DFT results

Calculations on PdAuSn2 (P-3m1) with rMS-RPBEl yield a density of states within about 0.2 eV of the Fermi level of 0.342 states/eV per atom. With optB88-vdW, we obtain for Ti3Te (Cmcm, No. 63) a density of states within about 0.2 eV of the Fermi level of 0.953 states/eV per atom. Calculations on Nb5Pd (Cmmm, No. 65) with LDA yield a density of states within about 0.2 eV of the Fermi level of 0.880 states/eV per atom. With HLE17, we obtain for Nb2W3Mo4 (P-3m1, No. 164) (+0.5% equibiaxial strain in (0001)) a density of states within about 0.2 eV of the Fermi level of 0.577 states/eV per atom. With PBEsol, we obtain for RuCu (P4/nmm, No. 129) a density of states within about 0.2 eV of the Fermi level of 0.842 states/eV per atom, a mean Fermi velocity of 4.349 10⁵ m/s, a Drude plasma energy (mean over directions) of 6.431 eV, a Drude plasma energy (in the basal plane) of 7.087 eV, a Drude plasma energy (along c) of 4.857 eV and a resistivity times mean free path, ρλ (mean over directions) of 6.059 10⁻¹⁶ Ω m². Calculations on Ag2La3In (P4/mmm, No. 123) (lattice parameters set to Mg2La3In values) with BEEF-vdW (remark: doubtful: the average over energy may be far from the value at the Fermi level itself, and can even change the other way) yield a density of states within about 0.2 eV of the Fermi level of 1.251 states/eV per atom. With M06-SX, we obtain for TaZn2Sb (I-4m2, No. 119) a density of states within about 0.2 eV of the Fermi level of 0.103 states/eV per atom. Calculations on ZrTe2 (R-3m, No. 166) with TPSS yield a density of states within about 0.2 eV of the Fermi level of 0.280 states/eV per atom and a mean Fermi velocity of 4.550 10⁵ m/s.